Computed values

reaction Cu(dmap)2* → Cu(dmap)* + dmap* on Al/Cu-terminated θ-CuAl2(101), dmap: 1-dimethylamino-2-propoxide / RPBE//rev-vdW-DF2 (remark: it probably has a faster way to split) / ETS relative to the gas-phase reactant: -2.04 eV
reaction Mo(CH2CHCH2)Cp(CO)2* → Mo(cyclo[CCHCHCHCH])(CH2CHCH2)(CO)2* + H* on Mo(111) / rev-vdW-DF2 (remark: this method missed its lab check) / ETS relative to the gas-phase reactant: -4.29 eV
reaction Ru(tmm)(CO)3* → Ru(CH2C(CH)CH2)(CO)3* + H* on Al/Ru-terminated RuAl(110), tmm: trimethylenemethane / optB88-vdW//rev-vdW-DF2 (remark: the same calculation in rev-vdW-DF2 missed its lab check) / ETS relative to the gas-phase reactant: -2.50 eV
reaction Si2H6* → 2 SiH3* on Si-terminated tetragonal MoSi2(112) precovered with 3.6 (Cp) per nm², A = 1.65 nm² / RPBE//rev-vdW-DF2 (remark: the barrier may be too high, as the path starts above the reactants' lowest state; the layer rearranges into a higher form than its reference, and a lower one may exist; the search may have missed a lower arrangement of the layer) / ETS relative to the gas-phase reactant: 2.78 eV
reaction Rh(CH2CHCH2)(CO)2* → Rh(CO)2* + CH2CHCH2* on Si-terminated MnP-type RhSi(011) (axes b < a < c) precovered with 7.6 Cl per nm², A = 1.58 nm² / optB88-vdW//rev-vdW-DF2 (remark: the same calculation in rev-vdW-DF2 missed its lab check on clean surfaces' barriers; the barrier may be too high, as the path starts above the reactants' lowest state; the layer rearranges into a higher form than its reference, and a lower one may exist) / ETS relative to the gas-phase reactant: -0.47 eV / TS energy shift, covered minus clean surface, gas-referenced: 2.21 eV
RuF5* → RuF4* + F* on Ru(0001) already carrying 15.7 × 10¹⁴ Zn adatoms/cm², A = 1.02 nm² / RPBE//rev-vdW-DF2 / ETS relative to the gas-phase reactant: -1.01 eV / TS energy shift, covered minus clean surface, gas-referenced: 1.54 eV
reaction AlH3(N(CH3)3)* → AlH3* + N(CH3)3* on Al/Ir-terminated IrAl(110) precovered with 3.9 Al per nm², A = 1.02 nm² / r²SCAN+rVV10//rev-vdW-DF2 (remark: the same calculation in rev-vdW-DF2 missed its lab check on clean surfaces' barriers; the barrier may be far too high, as the path may not begin at the reactant's lowest pose; only an estimate, as no saddle converged) / ETS relative to the gas-phase reactant: -1.42 eV / TS energy shift, covered minus clean surface, gas-referenced: 1.81 eV
dissociation of adsorbed CH3CH(CH3)OH into adsorbed CH3C(CH3)OH and H on Pt(111) / RPBE//rev-vdW-DF2 (remark: further bonds break past the saddle) / ETS relative to the gas-phase reactant: 0.67 eV